Calculated properties

crystal, case, functional, remark, NQCC C_Q for ¹⁷O [MHz], electric field gradient asymmetry parameter
amorphous InGaZnO4 (cooled at 3 K/ps), "O atom (bonded to 2 In, 1 Ga and 1 Zn; 3.24 Å from the defect) at an O vacancy holding one H (charge +1; as H on metal; the missing O was bonded to 3 In and 1 Zn; nearest metals Zn at 2.0 Å, In at 2.0 Å, In at 2.7 Å, In at 3.1 Å and Ga at 3.3 Å)", r²SCAN, such values missed their lab check; a learned potential made the glass, 1.56, 0.51